First-principles data

In₂O₃ in the amorphous state, In atom (bonded to 6 O; 3.01 Å from the defect) at interstitial H (charge -1; as H on metal; nearest metals In at 1.8 Å, In at 2.0 Å, In at 2.2 Å, In at 3.0 Å and In at 3.4 Å) by r²SCAN (remark: not checked against measurements; a learned potential made the glass; usually not the lowest form at this charge; includes a lasting rearrangement of the glass; without the cell's charged background, about 0.2 eV higher per unit of positive charge; with the core hole its sign may differ) => initial-state In 1s core-level binding energy shift relative to the In average in the defect-free film -0.25 eV, initial-state chemical shift of the In 1s XPS binding energy from the same atom's defect-free value 0.01 eV
a-In-Zn-O (cation ratio In:Zn = 1:1), In atom (bonded to 5 O; 3.91 Å from the defect) at an O vacancy (charge 0; the missing O was bonded to 1 In and 3 Zn; nearest metals In at 1.5 Å, Zn at 1.7 Å, Zn at 2.4 Å, Zn at 2.4 Å and In at 3.4 Å) by r²SCAN (remark: not checked against measurements; a learned potential made the glass; with the core hole its sign may differ) => initial-state In 1s core-level binding energy shift relative to the In average in the defect-free film -0.24 eV, initial-state chemical shift of the In 1s XPS binding energy from the same atom's defect-free value 0.00 eV
low-density a-InGaZnO₄ model with ρ = 5.53 g·cm⁻³, In atom (bonded to 5 O; 3.62 Å from the defect) at interstitial H (charge +1; as a hydroxyl; nearest metals In at 2.7 Å, In at 2.7 Å, Ga at 2.9 Å, In at 3.6 Å and Ga at 4.0 Å) by r²SCAN (remark: not checked against measurements; a learned potential made the glass; without the cell's charged background, about 0.2 eV higher per unit of positive charge; with the core hole its sign may differ) => initial-state In 1s core-level binding energy shift relative to the In average in the defect-free film -0.29 eV, initial-state chemical shift of the In 1s XPS binding energy from the same atom's defect-free value -0.03 eV
amorphous phase of In-Ga-Zn-O with 4:2:3 cation stoichiometry, In atom (bonded to 5 O; 2.64 Å from the defect) at interstitial H (charge -1; as a hydroxyl; nearest metals Zn at 2.6 Å, In at 2.6 Å, In at 2.7 Å, Ga at 2.8 Å and Ga at 3.1 Å) by r²SCAN (remark: not checked against measurements; a learned potential made the glass; it may ionize in a larger cell; metals trap two of the electrons, and in HSE06 such forms are almost never as stable as charge +1; without the cell's charged background, about 0.2 eV higher per unit of positive charge; with the core hole its sign may differ) => initial-state In 1s core-level binding energy shift relative to the In average in the defect-free film 0.42 eV, initial-state chemical shift of the In 1s XPS binding energy from the same atom's defect-free value 0.20 eV